DFT results

Task: estimate the HSE06 at r²SCAN's lattice result for P on Si's site next to a vacancy of Si in 3C-SiC (F-43m) (3C polytype, charge -1, Cs symmetry).
Answer: smallest bond length r(P–C) at the defect centre 1.704 Å

Task: estimate the RPBE result for diffusion of the interstitial N along the (103)[010] symmetric tilt grain boundary in C11b MoSi2 (remark: not checked against measurements).
Answer: segregation energy relative to the same defect in bulk MoSi2 (negative = favourable) -1.12 eV

Q: What does DFT (r2SCAN) give for I(i) diffusion in orthorhombic titanium disilicide (TiSi2) (Fddd) (resting I substituting for Si, which is expelled, axes ordered a shortest to c longest, highest-energy transition state for diffusion in (010), I with 4 Ti and 6 Si nearest neighbours, displaced host Si)?
A: The Bader charge on I is -0.65 e and the I Bader volume is 22.3 Å³.

Q: What does PBEsol ΔSCF on HSE06 geometries give for a Ga atom (bonded to 2 N at 1.97 to 2.00 Å, 1 O at 2.19 Å and 1 Al at 2.52 Å; 2.1 Å from the defect's centre; 0.6 Å into the GaN from the interface at the Ga face (0001) of GaN) at an N vacancy (charge +1; 1.5 Å into the GaN from the interface at the Ga face (0001) of GaN) in a stack of GaN(0001)–Al2O3 interface structure (remark: atoms' shifts narrowly missed their lab check; one small model of the interface; the glass has partly ordered; includes a wider rearrangement of the stack; atoms move off their sites)?
A: The Ga 2p core-level shift relative to the mean binding energy inside defect-free GaN is 0.35 eV, the Ga 2p ΔBE (initial-state part, ref. mean BE inside GaN without the defect) is 0.43 eV and the core-hole relaxation part of the Ga 2p chemical shift with respect to the mean line inside the defect-free GaN is -0.08 eV.